Calculated properties

With one-shot HSE06 on r2SCAN+rVV10 orbitals and geometries, we obtain for a freestanding ZrO2 membrane with (101) faces and 6 cation layers, derived from the tetragonal P42/nmc polymorph (indexed on a 3.6 × 3.6 × 5.2 Å cell, with 2 H2O taken up on each face, doped with 1 La for Zr and 1 interstitial H per 45 Å² cell, dopants in the outermost cation layer) (remark: not checked against measurements; includes a lasting rearrangement of the host) a dopant solution energy (H2O and hexagonal La2O3 consumed, monoclinic ZrO2 formed) of -1.568 eV per La.